tetragonal Pd5CdP in P4/mmm, tetragonal, point defect v_Cd^{0}, supercell size: 28 atoms by HSE06 hybrid DFT => DOS within ~0.4 eV of E_F 0.304 states/eV per atom
wurtzite-derived Mg2SbN3(100) slab, 15.4 Å thick layer by DFT-LDA => EA 3.65 eV
rhombohedral RbICl6 in R-3m, rhombohedral by r2SCAN meta-GGA => volume 30.9 Å³/atom
V3Ni in Pm-3n by DFT (PBEsol) => volume 12.2 Å³/atom